First-principles data

At the DFT (PBEsol) level, Ir self-diffusion along the coincidence interface of Ir(111) with Ta-terminated WC-type TaN(0001) (matched at 16:13 surface cells, rotated by 13.9°, TaN strained by 2.7% and 2.7%) (remark: the same calculation in r2SCAN missed its lab check; an idealized interface) shows an activation energy for Ir vacancy migration along [1̄01] of 2.06 eV, an activation energy for Ir vacancy migration along [12̄1] of 2.06 eV, an Ir self-interstitial migration energy along [1̄01] of 2.81 eV and an Ir self-interstitial migration energy along [12̄1] of 2.81 eV.